- rhombohedral Zr3C2 (0001) surface (R-3c, #167), 8.0 Å thick layer: r²SCAN vacuum work function 4.57 eV
- tetragonal Zr2N (100) surface (P42/mnm, #136), 8.1 Å thick layer: GGA-PBEsol vacuum work function 3.34 eV
- orthorhombic NiSi (nickel monosilicide) (Pmmn, #59), (010)-oriented surface, 6.6 Å thick layer: LDA vacuum work function 4.81 eV [expt.: NiSi (Pnma): work function 4.84 eV]
- Al2Ti, (010) thin film, thickness ≈ 12 Å: GGA-PBE vacuum work function 3.98 eV
- hexagonal ordered Hf0.5Zr0.5 (11-20) surface (P-6m2, #187), 7.9 Å thick layer: r²SCAN vacuum work function 3.12 eV
- tetragonal In2NiCo (110) surface (P4/mmm, #123), 4.4 Å thick layer: r²SCAN (remark: doubtful) vacuum work function 4.39 eV
- HfZrSi2 (P21/m), (100) surface, 5.3 Å film: GGA-PBE vacuum work function 3.72 eV
- orthorhombic Au2Ag (010) surface (Immm, #71), 10.2 Å thick layer: PBE+D3(BJ) vacuum work function 4.71 eV
- trigonal Al2NbTi3C2 (11-20) surface (P3m1, #156), 7.7 Å thick layer: GGA-PBEsol vacuum work function 2.95 eV
- trigonal Sn2CuAu (11-20) surface (P-3m1, #164), 8.6 Å thick layer: GGA-PBE vacuum work function 4.42 eV
- monoclinic NiPdSi2 (001) surface (P21/m, #11), 11.8 Å thick layer: r²SCAN vacuum work function 4.62 eV
- SrSnP, (100) film, about 9 Å thick (on the ordered crystal's own axes), with Sb for the outermost Sn: r2SCAN+rVV10 vacuum work function 3.77 eV